Computed values

Task: estimate the r2SCAN result for Au4In6K [P-6m2, #187] (remark: metallic, and in good metals electrons carry most of the heat).
Answer: bulk/shear modulus ratio 3.02, longitudinal sound velocity 3.09 km/s, speed of sound (transverse waves) 1.48 km/s, average sound velocity 1.67 km/s, ΘD 174 K and κ_min 0.41 W m⁻¹ K⁻¹

Q: What does r2SCAN+rVV10 give for AgScTe2 [R3m, #160]?
A: The bulk/shear modulus ratio is 3.59, the longitudinal sound velocity is 3.54 km/s, the speed of sound (transverse waves) is 1.59 km/s, the average sound velocity is 1.80 km/s, the ΘD is 175 K and the κ_min is 0.40 W m⁻¹ K⁻¹.

Task: estimate the r2SCAN result for CoNiV2 [P4/mmm, #123] (remark: metallic, and in good metals electrons carry most of the heat).
Answer: bulk/shear modulus ratio 2.49, longitudinal sound velocity 6.45 km/s, speed of sound (transverse waves) 3.30 km/s, average sound velocity 3.70 km/s, ΘD 486 K and κ_min 1.4 W m⁻¹ K⁻¹

Task: estimate the r2SCAN result for Sr2Pd4As3 [I-4m2] (remark: metallic, and in good metals electrons carry most of the heat).
Answer: bulk/shear modulus ratio 2.83, longitudinal sound velocity 4.31 km/s, speed of sound (transverse waves) 2.11 km/s, average sound velocity 2.37 km/s, ΘD 256 K and κ_min 0.63 W m⁻¹ K⁻¹

Task: estimate the r2SCAN result for ordered MgGa0.5Al1.5 [R-3m, #166] (remark: metallic, and in good metals electrons carry most of the heat).
Answer: bulk/shear modulus ratio 2.27, longitudinal sound velocity 5.97 km/s, speed of sound (transverse waves) 3.15 km/s, average sound velocity 3.52 km/s, ΘD 398 K and κ_min 0.99 W m⁻¹ K⁻¹

Task: estimate the r2SCAN result for CuS3SnY [Ama2, #40].
Answer: bulk/shear modulus ratio 1.89, longitudinal sound velocity 4.01 km/s, speed of sound (transverse waves) 2.24 km/s, average sound velocity 2.49 km/s, ΘD 264 K and κ_min 0.60 W m⁻¹ K⁻¹

Q: What does r2SCAN give for Al5NiZr2 [Pbam, #55] (remark: metallic, and in good metals electrons carry most of the heat)?
A: The bulk/shear modulus ratio is 1.40, the longitudinal sound velocity is 7.02 km/s, the speed of sound (transverse waves) is 4.24 km/s, the average sound velocity is 4.69 km/s, the ΘD is 550 K and the κ_min is 1.3 W m⁻¹ K⁻¹.

Task: estimate the r2SCAN result for Ca2GaO6V [P21/c, #14].
Answer: bulk/shear modulus ratio 1.88, longitudinal sound velocity 8.39 km/s, speed of sound (transverse waves) 4.68 km/s, average sound velocity 5.21 km/s, ΘD 705 K and κ_min 2.0 W m⁻¹ K⁻¹

Task: estimate the r2SCAN result for GeHoRh [Pnma, #62] (remark: metallic, and in good metals electrons carry most of the heat).
Answer: bulk/shear modulus ratio 2.17, longitudinal sound velocity 4.56 km/s, speed of sound (transverse waves) 2.44 km/s, average sound velocity 2.72 km/s, ΘD 307 K and κ_min 0.75 W m⁻¹ K⁻¹

Task: estimate the r2SCAN result for GaO3Sc [Pnma, #62].
Answer: bulk/shear modulus ratio 2.23, longitudinal sound velocity 7.86 km/s, speed of sound (transverse waves) 4.17 km/s, average sound velocity 4.66 km/s, ΘD 644 K and κ_min 1.9 W m⁻¹ K⁻¹

Task: estimate the r2SCAN result for C6Ta5V [C2/m, #12] (remark: metallic, and in good metals electrons carry most of the heat).
Answer: bulk/shear modulus ratio 1.41, longitudinal sound velocity 6.85 km/s, speed of sound (transverse waves) 4.14 km/s, average sound velocity 4.57 km/s, ΘD 615 K and κ_min 1.7 W m⁻¹ K⁻¹

Task: estimate the r2SCAN+rVV10 result for GeKSSe2Tl [C2/m, #12].
Answer: bulk/shear modulus ratio 2.11, longitudinal sound velocity 2.59 km/s, speed of sound (transverse waves) 1.39 km/s, average sound velocity 1.56 km/s, ΘD 151 K and κ_min 0.32 W m⁻¹ K⁻¹

Q: What does r2SCAN give for Au2La8Ni [C2/m, #12] (remark: metallic, and in good metals electrons carry most of the heat)?
A: The bulk/shear modulus ratio is 2.67, the longitudinal sound velocity is 2.67 km/s, the speed of sound (transverse waves) is 1.33 km/s, the average sound velocity is 1.50 km/s, the ΘD is 143 K and the κ_min is 0.31 W m⁻¹ K⁻¹.

Task: estimate the r2SCAN result for CuPd6Sn2 [P42/mnm, #136] (remark: metallic, and in good metals electrons carry most of the heat).
Answer: bulk/shear modulus ratio 4.02, longitudinal sound velocity 4.44 km/s, speed of sound (transverse waves) 1.92 km/s, average sound velocity 2.17 km/s, ΘD 258 K and κ_min 0.74 W m⁻¹ K⁻¹

Q: What does r2SCAN+U give for Cr2O5P [C2/c, #15]?
A: The bulk/shear modulus ratio is 2.02, the longitudinal sound velocity is 8.22 km/s, the speed of sound (transverse waves) is 4.49 km/s, the average sound velocity is 5.00 km/s, the ΘD is 666 K and the κ_min is 1.9 W m⁻¹ K⁻¹.

Task: estimate the r2SCAN result for wurtzite-derived orthorhombic N2SnZn [Pna21, #33].
Answer: bulk/shear modulus ratio 2.15, longitudinal sound velocity 6.12 km/s, speed of sound (transverse waves) 3.28 km/s, average sound velocity 3.66 km/s, ΘD 458 K and κ_min 1.2 W m⁻¹ K⁻¹

Task: estimate the r2SCAN+rVV10 result for C5H10N3O4P [P-1, #2].
Answer: bulk/shear modulus ratio 2.86, longitudinal sound velocity 4.06 km/s, speed of sound (transverse waves) 1.99 km/s, average sound velocity 2.23 km/s, ΘD 321 K and κ_min 1.0 W m⁻¹ K⁻¹

Q: What does r2SCAN give for Ca6FeN5 [P63/mcm, #193]?
A: The bulk/shear modulus ratio is 2.16, the longitudinal sound velocity is 6.70 km/s, the speed of sound (transverse waves) is 3.58 km/s, the average sound velocity is 4.00 km/s, the ΘD is 464 K and the κ_min is 1.2 W m⁻¹ K⁻¹.

Task: estimate the r2SCAN result for B2Ge2O5 [P1, #1].
Answer: bulk/shear modulus ratio 1.55, longitudinal sound velocity 4.95 km/s, speed of sound (transverse waves) 2.91 km/s, average sound velocity 3.23 km/s, ΘD 417 K and κ_min 1.1 W m⁻¹ K⁻¹

Task: estimate the r2SCAN result for Al9MgNi [P63/mmc, #194] (remark: metallic, and in good metals electrons carry most of the heat).
Answer: bulk/shear modulus ratio 2.25, longitudinal sound velocity 6.66 km/s, speed of sound (transverse waves) 3.52 km/s, average sound velocity 3.93 km/s, ΘD 455 K and κ_min 1.1 W m⁻¹ K⁻¹

Task: estimate the r2SCAN result for BiCuS3Sr [P21/m, #11].
Answer: bulk/shear modulus ratio 1.96, longitudinal sound velocity 4.18 km/s, speed of sound (transverse waves) 2.30 km/s, average sound velocity 2.56 km/s, ΘD 266 K and κ_min 0.59 W m⁻¹ K⁻¹

Task: estimate the r2SCAN result for La6CoRhIr2 [R3] (remark: metallic, and in good metals electrons carry most of the heat).
Answer: bulk/shear modulus ratio 3.01, longitudinal sound velocity 3.11 km/s, speed of sound (transverse waves) 1.49 km/s, average sound velocity 1.68 km/s, ΘD 162 K and κ_min 0.36 W m⁻¹ K⁻¹

Task: estimate the r2SCAN result for BRh6Y2 [Fm-3m, #225] (remark: metallic, and in good metals electrons carry most of the heat).
Answer: bulk/shear modulus ratio 2.21, longitudinal sound velocity 5.55 km/s, speed of sound (transverse waves) 2.95 km/s, average sound velocity 3.30 km/s, ΘD 397 K and κ_min 1.0 W m⁻¹ K⁻¹

Q: What does r2SCAN give for ordered Hf0.75Zr0.25Zn [P4/mmm, #123] (remark: metallic, and in good metals electrons carry most of the heat)?
A: The bulk/shear modulus ratio is 2.23, the longitudinal sound velocity is 4.36 km/s, the speed of sound (transverse waves) is 2.31 km/s, the average sound velocity is 2.58 km/s, the ΘD is 295 K and the κ_min is 0.73 W m⁻¹ K⁻¹.

Task: estimate the r2SCAN result for GeNb14Ta [P4/mmm, #123] (remark: metallic, and in good metals electrons carry most of the heat).
Answer: bulk/shear modulus ratio 4.88, longitudinal sound velocity 4.96 km/s, speed of sound (transverse waves) 1.99 km/s, average sound velocity 2.25 km/s, ΘD 257 K and κ_min 0.73 W m⁻¹ K⁻¹

Q: What does r2SCAN+rVV10 give for C2CuF6O6S2 [P-1, #2]?
A: The bulk/shear modulus ratio is 1.69, the longitudinal sound velocity is 3.59 km/s, the speed of sound (transverse waves) is 2.07 km/s, the average sound velocity is 2.29 km/s, the ΘD is 297 K and the κ_min is 0.81 W m⁻¹ K⁻¹.

Q: What does r2SCAN give for Zr2O(AsO4)2 [C2/m]?
A: The bulk/shear modulus ratio is 1.86, the longitudinal sound velocity is 5.54 km/s, the speed of sound (transverse waves) is 3.10 km/s, the average sound velocity is 3.45 km/s, the ΘD is 423 K and the κ_min is 1.1 W m⁻¹ K⁻¹.

Task: estimate the r2SCAN result for NbPd4Zn5 [P4/mmm, #123] (remark: metallic, and in good metals electrons carry most of the heat).
Answer: bulk/shear modulus ratio 3.16, longitudinal sound velocity 4.81 km/s, speed of sound (transverse waves) 2.27 km/s, average sound velocity 2.55 km/s, ΘD 313 K and κ_min 0.88 W m⁻¹ K⁻¹

Task: estimate the r2SCAN result for clinobarylite (BaBe2O7Si2).
Answer: bulk/shear modulus ratio 1.33, longitudinal sound velocity 6.82 km/s, speed of sound (transverse waves) 4.18 km/s, average sound velocity 4.61 km/s, ΘD 615 K and κ_min 1.7 W m⁻¹ K⁻¹

Task: estimate the r2SCAN result for Cu6GaZn3 [P21/m, #11] (remark: metallic, and in good metals electrons carry most of the heat).
Answer: bulk/shear modulus ratio 3.12, longitudinal sound velocity 4.77 km/s, speed of sound (transverse waves) 2.26 km/s, average sound velocity 2.54 km/s, ΘD 328 K and κ_min 0.97 W m⁻¹ K⁻¹

Task: estimate the r2SCAN result for TiZn6Zr5 [Cmmm, #65] (remark: metallic, and in good metals electrons carry most of the heat).
Answer: bulk/shear modulus ratio 2.19, longitudinal sound velocity 5.10 km/s, speed of sound (transverse waves) 2.72 km/s, average sound velocity 3.04 km/s, ΘD 346 K and κ_min 0.86 W m⁻¹ K⁻¹

Q: What does r2SCAN give for GeLa2MgN [P4/mmm, #123] (remark: metallic, and in good metals electrons carry most of the heat)?
A: The bulk/shear modulus ratio is 1.61, the longitudinal sound velocity is 5.00 km/s, the speed of sound (transverse waves) is 2.92 km/s, the average sound velocity is 3.23 km/s, the ΘD is 342 K and the κ_min is 0.76 W m⁻¹ K⁻¹.